Calculated properties

| crystal | symmetry | system | theory | remark | formation energy [eV] |
|---|---|---|---|---|---|
| Ba2YB2O6Cl | P21/m | neutral Ba vacancy (11-fold site), 48-atom cell, from the pure elements | PBEsol | - | 8.68 |
| Bi₂Sb₄S₂Te₇ | P3m1 | neutral Sb_S (6-fold site), 45-atom cell, μ_i = μ_i(pure element) | rVV10 | - | 1.73 |
| ZrPd2 | I4/mmm | neutral Pd vacancy, 27-atom cell, Pd-rich | PBEsol | - | 2.08 |
| CsLiCd3O4 | Cm | neutral Cd vacancy (site 1 of 3), 27-atom cell, from the pure elements | r2SCAN | - | 4.87 |
| Mn5Fe3 | Cmmm | neutral N interstitial, 32-atom cell, Mn-rich | r2SCAN | doubtful: the cell may not be fully relaxed | -0.97 |
| Ir₈ZrY₃ | Cm | neutral V_Ir (site 2 of 4), 36-atom cell, μ_i = μ_i(pure element) | SevenNet-l3i5 (machine-learned potential) | - | 2.18 |
| Zr₃GeO₈ | I-42m | neutral Ge_Zr (4-fold site), 24-atom cell, μ_i = μ_i(pure element) | HSE06 | doubtful: it includes the strain energy of another functional's geometry | 6.18 |
| Sc₄GeS₂ | P2₁/m | neutral V_Ge, 28-atom cell, μ_i = μ_i(pure element) | r2SCAN | - | 2.99 |
| W₃NbS₆Se₂ | P-6m2 | neutral Wᵢ, 36-atom cell, μ_i = μ_i(pure element) | PET-OMAD-S (machine-learned potential) | doubtful: it includes the strain energy of another functional's geometry | 1.62 |
| ZnCdMgS₃ | Cm | neutral V_Mg, 36-atom cell, μ_i = μ_i(pure element) | r²SCAN+D3(BJ)-ATM | doubtful: it includes the strain energy of another functional's geometry | 6.39 |
| Ni₄Mg₃P₄ | C2/m | neutral Ni_Mg (6-fold site), 33-atom cell, μ_i = μ_i(pure element) | PET-OMat-S (machine-learned potential) | - | 1.09 |
| Pb₄AsI₅ | P-1 | neutral Asᵢ, 30-atom cell, μ_i = μ_i(pure element) | MACE-MPA-0 (machine-learned potential) | - | 0.68 |
| Cu₆La₂P₃ | P31m | neutral V_Cu (10-fold site), 33-atom cell, μ_i = μ_i(pure element) | PET-MAD-S 1.6 (machine-learned potential) | - | 0.51 |
| ordered ReSe0.5Te1.5 | P-1, no. 2 | neutral Re antisite on the Se site, 36-atom supercell, elemental reference states | HSE06 | doubtful: it includes the strain energy of another functional's geometry | 5.48 |
| AlB₃P₂As₂ | P3m1 | neutral V_As (4-fold site), 32-atom cell, μ_i = μ_i(pure element) | PBEsol+D3(BJ) | doubtful: it includes the strain energy of another functional's geometry | 0.28 |
| InLaOSe₂ | Aem2 | neutral V_Se (next to 1 In), 30-atom cell, μ_i = μ_i(pure element) | r2SCAN | - | 1.70 |
| Ga₄Zn₃PtSr₂ | P-4m2 | neutral V_Zn (4-fold site), 30-atom cell, μ_i = μ_i(pure element) | HSE06 | doubtful: it includes the strain energy of another functional's geometry | 0.51 |
| InTi₃ | Pm-3n | neutral Ti_In, 32-atom cell, In-rich growth conditions | LDA | doubtful: it includes the strain energy of another functional's geometry | 1.22 |
| NbMo2Se4Te2 | - | neutral Te-on-Se antisite (next to 2 Mo and 1 Nb) in a sheet, 27-atom cell, from the pure elements | r²SCAN+SOC | doubtful: it includes the strain energy of another functional's geometry | 0.64 |
| GeSi2 | Fmmm | neutral Si vacancy (site 3 of 3), 60-atom cell, Si-rich | PBEsol | - | 2.94 |
| Ni₅As₂ | C2/c | neutral V_Ni (13-fold site), 28-atom cell, Ni-rich growth conditions | HSE06 | doubtful: it includes the strain energy of another functional's geometry | 0.54 |
| ordered SnS₀.₇₅SeTe₀.₂₅ | Pm | neutral Sn_S (site 3 of 3), 24-atom cell, μ_i = μ_i(pure element) | r²SCAN+D3(BJ) | - | 1.84 |
| K2BaThS4 | P2/m | neutral Ba vacancy, 32-atom cell, from the pure elements | HSE06 | doubtful: it includes the strain energy of another functional's geometry | 8.26 |
| In₃Se₂S | P3m1 | neutral In_Se (site 4 of 4), 48-atom cell, μ_i = μ_i(pure element) | HSE06+D3(BJ) | doubtful: it includes the strain energy of another functional's geometry | 3.38 |